Computed values

The reaction [C4H7O]* + Mo(cht)(CO)3 → [C4H7O]Mo(cht)(CO)2* + CO (Mo(cht)(CO)3 = tricarbonyl(cycloheptatriene)molybdenum) at a full inhibitor layer of butanal (bound by butanal → C4H7O* + ½ H2; 4.0 per nm²), less one molecule per cell, on bare W(110) (1.48 nm² cell) was studied in rev-vdW-DF2//r²SCAN+rVV10 (remark: not checked against measurements; a spectator ligand has slipped on or left its metal; an unconfirmed saddle), where its transition-state energy relative to the separated reactants equals -0.59 eV and its energy barrier with respect to the adsorbed state equals 1.95 eV.
The reaction O-H* + HfCl4 → O-HfCl3* + HCl at a full inhibitor layer of 1-hexyne (bound by BuCCH + OH* → C6H9* + H2O; 5.0 per nm²), less one molecule per cell, on OH-terminated amorphous HfO₂ (6.7 OH nm⁻²) (lateral cell area 1.19 nm², under 10 Pa of gas) was studied in transition-state theory on optB88-vdW//r²SCAN+rVV10 (remark: not checked against measurements; from a constrained structure, not a true saddle; one patch of a glass that a learned potential made; the true top may be higher; with estimated vibrations), where its Arrhenius activation energy E_a with the adsorbed state as initial state, T = 250 °C equals 0.40 eV, its log10 of the rate constant from the adsorbed state in s⁻¹ at 250 °C equals 7.5 and its log10 of the reactive uptake coefficient at 250 °C equals -2.5.
The reaction [C4H9S]* + Ru(EtCp)2 → EtCp* + [C4H9S]Ru(EtCp) (Ru(EtCp)2 = bis(ethylcyclopentadienyl)ruthenium) at a full inhibitor layer of butanethiol (bound by BuSH → C4H9S* + ½ H2; 7.0 per nm²), less one molecule per cell, on Rh (111), bare (lateral cell area 0.99 nm², under 10 Pa of gas) was studied in transition-state theory on r²SCAN+rVV10 (remark: not checked against measurements; an inhibitor lifts off the surface, over an unknown barrier; from a constrained structure, not a true saddle; r2SCAN+rVV10's magnetism here may be an artefact; the final products' energy is unknown; the reference layer relaxed to a lower form; with estimated vibrations), where its log10 of the site-normalized net reaction rate in s⁻¹ at 150 °C, with competing channels neglected equals -76.6, its log10 of the site-normalized net reaction rate in s⁻¹ at 250 °C, with competing channels neglected equals -62.2 and its log10 of the site-normalized net reaction rate in s⁻¹ at 350 °C, with competing channels neglected equals -52.4.
Within rev-vdW-DF2//r²SCAN+rVV10, Mo(CO)6 adsorbed on Ta (110), bare (A = 1.23 nm² per cell) (remark: this method missed its lab check on desorption; a bond of the adsorbed molecule is much longer than in the gas) is found to have a non-dissociative adsorption energy (negative if bound) of -7.39 eV.